Au2BaO16S4 (C2/m), electrons as charge carriers / HSE06 + SOC (remark: The electrons are so heavy that they may hop rather than move in bands, which the calculation assumes) / highest power factor over relaxation time (300 K) 2.5 ×10¹⁰ W/(m K² s) / highest power factor over relaxation time (600 K) 2.6 ×10¹⁰ W/(m K² s) / highest power factor over relaxation time (900 K) 2.9 ×10¹⁰ W/(m K² s)